Simulation summary

| Crystal | Space group | Functional | Result |
|---|---|---|---|
| C15 LuFe2 | Fd-3m | HSE06+D3 | energy of formation 0.03 eV/atom |
| MgCu2-type LuAl2 | - | GGA-PBE | volume 19.4 Å³/atom |